Simulation summary

Formula	Symmetry	Case	Theory	Result
palladinite (OPd)	-	P atom occupying an O lattice site, 1 in 16	HSE06	substitutional energy 1.56 eV
Ge2V	P6222	(11-20) face, 6.3 Å film	PBEsol	work function φ 4.23 eV